Calculated properties

We ran r2SCAN+rVV10 with HSE06 band edges on a K-site vacancy (V_K) in KF·2H2O [#26] (remark: further charges may be stable) and found that its number of unpaired electrons per defect of charge 0 is 1 and its number of unpaired electrons per defect of charge -1 is 0.00.
We ran r2SCAN on the (102) surface of Sr4AlNbO8 [P21/c] (ending in O over Nb, from the bulk band edges) and found that its conduction band minimum below the vacuum level is 1.92 eV.